{"formula": "perovskite SrHfO3 with 6 Ca for Sr in 8 formula units", "case": "one quasi-random cell, stress-free", "xc": "r2SCAN+rVV10", "remark": "not checked against measurements", "formation energy relative to 0.25 perovskite SrHfO3 + 0.75 perovskite CaHfO3 [meV per formula unit]": 41.6}